DFT results

amorphous ternary oxide containing indium and gallium in a mole ratio of 1 to 2, O atom (neighbours Ga at 1.86 Å (which has 4 O), Ga at 1.91 Å (4 O), In at 2.16 Å (5 O)), sample 1, generated by quenching, no defect introduced by HSE06 ΔSCF on r2SCAN geometries (remark: not checked against measurements; a learned potential made the glass) -> O 1s binding energy relative to the average for oxygen in the defect-free film 0.48 eV
tetragonal (P42/nmc) ZrO2 with Ge on 12.5% of the cation sites, with the dopants filling adjacent cation planes in turn, normal to the polar phase's c axis, stress-free, Zr28Ge4O64 cell by DFT (LDA) (remark: the same calculation in r2SCAN+rVV10 missed its lab check) -> energy relative to the antipolar Pbca phase -119.9 meV per formula unit
*CH$_3$CH + *O → *CH$_2$CH + *OH on Co(0001) by harmonic transition-state theory on RPBE//rev-vdW-DF2 -> log10 of the forward reaction rate per site in s⁻¹ at unit coverages and 200 °C -0.8, log10 of the forward reaction rate per site in s⁻¹ at unit coverages and 300 °C 1.5, log10 of the forward reaction rate per site in s⁻¹ at unit coverages and 400 °C 3.1, log10 k$_b$ (s⁻¹ per site, unit coverages) at 300 °C 4.3
Ru (0001), bare, reaction HfCp2Cl2 → Hf(C5H5)2Cl* + Cl* (HfCp2Cl2 = dichlorobis(cyclopentadienyl)hafnium) at a full inhibitor layer of butanethiol (bound by BuSH → C4H9S* + ½ H2; 5.7 per nm²), less one molecule per cell,, 1.57 nm² of surface per supercell by rev-vdW-DF2//r2SCAN+rVV10 (remark: not checked against measurements; its electronic state is in doubt) -> TS energy relative to separated reactants 2.03 eV, activation barrier relative to the adsorbed state 2.58 eV, transition-state energy difference between the inhibited and uninhibited surfaces (inhibited − uninhibited, each at its best site) 3.75 eV
gaseous ReO3Br by PBE0-D3(BJ) -> electric dipole moment 2.16 D, HOMO level -9.78 eV, computed HOMO–LUMO gap 6.45 eV, zero-point energy (ZPE) 28.7 kJ/mol, S°(298 K) 333 J/(mol K), harmonic frequency of the strongest IR band 1029 1/cm
gaseous RuCl2Br, name: bromodichlororuthenium by ωB97M-V//ωB97X-D3(BJ) -> 2S+1 (ground state) 4
Mo (110), bare, reaction MoO2Br2 → MoO2Br* + Br* at a full inhibitor layer of acetylacetone (enol) (bound by Hacac → C5H7O2* + ½ H2; 3.3 per nm²), in-plane cell area 1.54 nm², pressure of the gas 10 Pa by transition-state theory on r2SCAN+rVV10 (remark: not checked against measurements; from a constrained structure, not a true saddle; the adsorbed precursor is ionized, so this holds only at about one per cell; the inhibitors move aside, over an unknown barrier; the top may be a constrained point on the way into the layer; with estimated vibrations) -> lg(A/s⁻¹) for the forward reaction of the adsorbed reactant, T = 400 °C 12.2, log10(k/s⁻¹) from the adsorbed state at 400 °C -2.2
dissociation step CH$_2$CC(a) → CH$_2$(a) + C2(a) on the Si-terminated (10$\bar{1}$1) slab of hexagonal MoSi$_2$ by harmonic transition-state theory on r2SCAN+rVV10//rev-vdW-DF2 (remark: the same calculation in rev-vdW-DF2 missed its lab check on barriers; the surface itself rearranges; the barrier may be too low, as DFT didn't follow the whole path) -> log10 of the forward rate coefficient in s⁻¹ at 200 °C 3.2, log10 of the forward rate coefficient in s⁻¹ at 300 °C 4.9, log10 of the forward rate coefficient in s⁻¹ at 400 °C 6.1, log10 k$_b$ (s⁻¹ per site, unit coverages) at 300 °C 5.0
amorphous InGaZnO4, O atom (bonded to 1 In and 2 Ga; 2.92 Å from the defect) at an O vacancy holding one H (charge -1; as H on metal; the missing O was bonded to 1 In, 1 Ga and 1 Zn; nearest metals In at 1.9 Å, Ga at 2.1 Å, Zn at 2.1 Å, Ga at 2.8 Å and Ga at 3.2 Å) by LAK on r2SCAN geometries (remark: such values missed their lab check; a learned potential made the glass; it may ionize in a larger cell; metals trap two of the electrons, and in HSE06 such forms are almost never as stable as charge +1) -> ¹⁷O QCC (C_Q) 4.66 MHz
gallium(III) antimonide in F$\bar{4}$3m, anti-phase boundary on the (110) plane, periodic images 30 Å apart by HSE06 on r2SCAN geometries (remark: not checked against measurements) -> computed narrowing of the energy gap E$_g$ 0.183 eV, VBM shift relative to the perfect crystal 0.168 eV, E$_{CBM}$ − E$_{CBM}$(perfect crystal) -0.015 eV, computed E$_g$ without the fault 0.763 eV
cleavage of fluorine from surface-bound AlClF, with AlCl and F both staying adsorbed, on Al$_3$Ta(110) terminated by aluminum by optB88-vdW//rev-vdW-DF2 (remark: this method puts whole depositions too far uphill) -> reaction energy for separately adsorbed reactants and products 0.65 eV
amorphous SiO$_2$ with 4.1 OH groups/nm², surface O atom (bonded to H and Si, and to Hf of the adsorbate; donating an H bond to O; 0.4 Å below the adsorbate-free surface's top heavy atom; one of 2 alike) beside intact adsorbed HfI4, adsorption density 0.69 nm⁻² by r2SCAN+rVV10 (remark: one small patch, and a learned potential made the glass; the surface is metastable, as it has a lower form) -> r(O-H) 1.00 Å, r(O-Si) 1.63 Å, O–Hf bond length to the adsorbate 2.30 Å, H···acceptor distance of the hydrogen bond donated to O 1.57 Å